First-principles data

a shorted capacitor of tetragonal (P4mm) PbZr0.5Ti0.5O3 (001) between Cr(001) electrodes, 17 cation planes thick, ending in PbO, ordered alloy, bcc Cr strained to fit the film, abrupt single-domain model; LDA on r2SCAN+rVV10 geometries (remark: not checked against measurements; sensitive to spin; a band edge is near the Fermi level in r2SCAN+rVV10, so carriers may spill into the film); electric field across the film thickness (negative when opposing the polarisation): 0.3 MV/cm
polar Pca2_1 HfO2(001) slab between the (111) faces of two platinum electrodes shorted together, 8 cation planes thick, fcc Pt strained to fit the film, abrupt single-domain model, polarization counted from cubic fluorite; PBEsol on r2SCAN+rVV10 geometries (remark: not checked against measurements; the electrode is strained by up to 6.2%; an electrode reconstructed); electric field across the film thickness (negative when opposing the polarisation): 3.0 MV/cm
zero-bias junction of w-Al0.86Sc0.14N(0001) with N-terminated TaN(111) on both sides, 8 cation planes thick, ordered alloy with zigzag chains of the rarer cation, rock-salt TaN strained to fit the film, abrupt single-domain model; PBEsol on r2SCAN+rVV10 geometries (remark: not checked against measurements; an electrode reconstructed); electric field across the film thickness (negative when opposing the polarisation): -0.4 MV/cm
a shorted capacitor of tetragonal (P4mm) PbTiO3 (001) on SrO-ended SrRuO3(001) and under SrO-ended SrMoO3(001), 17 cation planes thick, ending in TiO2, cubic perovskite SrRuO3 and cubic perovskite SrMoO3 strained to fit the film, abrupt single-domain model, polarized away from the top interface; r2SCAN+rVV10 (remark: not checked against measurements; carriers spilled into the film in r2SCAN+rVV10, so barriers and fields reflect a pinned band edge, not the interface); electric field across the film thickness (negative when opposing the polarisation): -3.7 MV/cm
a shorted capacitor of polar (Pca21) Hf0.5Zr0.5O2 (001) between V(110) electrodes, 8 cation planes thick, ordered alloy, bcc V strained to fit the film, abrupt single-domain model, polarization counted from cubic fluorite; PBEsol on r2SCAN+rVV10 geometries (remark: not checked against measurements); electric field across the film thickness (negative when opposing the polarisation): -2.0 MV/cm
a shorted capacitor of polar (Pca21) HfO2 (001) between W(110) electrodes, 8 cation planes thick, bcc W strained to fit the film, abrupt single-domain model, polarization counted from cubic fluorite, with 1/2 O removed and 1/2 N added for each outermost cation at its top interface, polarized away from the top interface; LDA on r2SCAN+rVV10 geometries (remark: not checked against measurements); electric field across the film thickness (negative when opposing the polarisation): 2.9 MV/cm
tetragonal PbZr0.5Ti0.5O3(001) thin film (space group P4mm) with platinum (001) top and bottom electrodes shorted together, 16 cation planes thick, ending in (Zr,Ti)O2 below and PbO above, ordered alloy, fcc Pt strained to fit the film, abrupt single-domain model, polarized toward the top interface; TASK on r2SCAN+rVV10 geometries (remark: not checked against measurements); electric field across the film thickness (negative when opposing the polarisation): -1.0 MV/cm
a shorted capacitor of tetragonal (P42/nmc) ZrO2 (100) between RuAl(110) electrodes, 8 cation planes thick, clamped to the polar phase's lattice, pseudocubic indices, fourfold axis in the plane along the polar phase's long axis, CsCl-type RuAl strained to fit the film, abrupt single-domain model; LDA on r2SCAN+rVV10 geometries (remark: not checked against measurements); abs(Ez) in the film: 0.0 MV/cm
wurtzite Al0.67Sc0.33N(0001) capacitor with short-circuited Mo(110) electrodes, 8 cation planes thick, ordered alloy with zigzag chains of the rarer cation, bcc Mo strained to fit the film, single domain, with Y in place of all the outermost cations at its top interface, polarized toward the top interface; TASK on r2SCAN+rVV10 geometries (remark: not checked against measurements; an interface reacted); electric field across the film thickness (negative when opposing the polarisation): 4.7 MV/cm
ferroelectric orthorhombic (Pca2_1) Hf0.5Zr0.5O2(001) sandwiched between TiC(110) electrodes under short-circuit conditions, 8 cation planes thick, ordered alloy, rock-salt TiC strained to fit the film, single domain, polarization counted from cubic fluorite; LDA on r2SCAN+rVV10 geometries (remark: not checked against measurements; an electrode reconstructed; an interface reacted); electric field across the film thickness (negative when opposing the polarisation): -2.8 MV/cm
tetragonal PbZr0.5Ti0.5O3(001) film (space group P4mm) between two short-circuited SrO-terminated SrVO3(001) electrodes, 17 cation planes thick, ending in (Zr,Ti)O2, ordered alloy, cubic perovskite SrVO3 strained to fit the film, abrupt single-domain model; RPBE on r2SCAN+rVV10 geometries (remark: not checked against measurements; sensitive to spin; carriers spilled into the film in r2SCAN+rVV10, so barriers and fields reflect a pinned band edge, not the interface); electric field across the film thickness (negative when opposing the polarisation): -5.2 MV/cm
a shorted capacitor of polar (Pca21) Hf0.5Zr0.5O2 (001) between Mo(110) electrodes, 8 cation planes thick, ordered alloy, bcc Mo strained to fit the film, abrupt single-domain model, polarization counted from cubic fluorite, with 1/2 N added for each outermost cation at its top interface, polarized toward the top interface; r2SCAN+rVV10 (remark: not checked against measurements); electric field across the film thickness (negative when opposing the polarisation): 0.7 MV/cm